- B4PAsSb2 (space group Pmm2): r2SCAN wavenumber of the lowest-lying optical phonon at the Brillouin zone centre (negative if imaginary) 114.1 cm^-1, Tr(κL)/3 at room temperature 149.3 W m⁻¹ K⁻¹, isotropic average of the lattice thermal conductivity tensor at room temperature in the absence of isotopic disorder 185.9 W m⁻¹ K⁻¹
- kesterite SnZnCu2Se4, -0.5% isotropic strain within the (100) plane: PBEsol wavenumber of the lowest-lying optical phonon at the Brillouin zone centre (negative if imaginary) 58.10 cm^-1
- Ag5Sn intermetallic (space group P-62m), +1% isotropic strain within the (0001) plane: PET-OMat-S (machine-learned potential) wavenumber of the lowest-lying optical phonon at the Brillouin zone centre (negative if imaginary) 61.90 cm^-1
- In2Ga4PSb5 (space group P3m1), -2.4% isotropic strain within the (11-20) plane: r2SCAN wavenumber of the lowest-lying optical phonon at the Brillouin zone centre (negative if imaginary) 24.44 cm^-1
- MgGeAsP (space group I212121): PBEsol wavenumber of the lowest-lying optical phonon at the Brillouin zone centre (negative if imaginary) 79.51 cm^-1
- tungsten hafnium silicide WHfSi2 (space group P21/m): PET-OMat-S (machine-learned potential) wavenumber of the lowest-lying optical phonon at the Brillouin zone centre (negative if imaginary) 109.5 cm^-1
- Zn3Mg2S4Se (space group I-4m2): PBEsol wavenumber of the lowest-lying optical phonon at the Brillouin zone centre (negative if imaginary) 53.24 cm^-1, average high-frequency dielectric constant 5.398, long-wavelength index of refraction (isotropic average) 2.323, extraordinary minus ordinary refractive index -0.036
- chromium nickel fluoride CrNiF6 (space group R-3): r2SCAN wavenumber of the lowest-lying optical phonon at the Brillouin zone centre (negative if imaginary) 145.1 cm^-1